Simulation summary

compound, case, functional, remark, "excess energy normalised to surface area, averaged over both sides, taking the crystal and free HF and H2O at 0 K as zero [J/m²]", total energy referenced to the monoclinic (P21/c) bulk crystal and isolated HF and H2O at T = 0 K [meV per cation], per-pair energy of placing charges on the bare film's surfaces by reaction with HF and elimination of H2O (negative means energetically favourable) [eV]
isolated slab with 8 metal-atom layers built from bulk ferroelectric Pca21 ZrO2 in the (101) orientation, "polar axis c, 1×2 cell, with 1 × (F⁻ added on the positive face and O replaced by F on the negative face) per 74 Å² cell", one-shot HSE06 on r²SCAN+rVV10 orbitals and geometries, not checked against measurements; includes the effect of the field from its faces' net charge, 1.243, 422.0, -4.973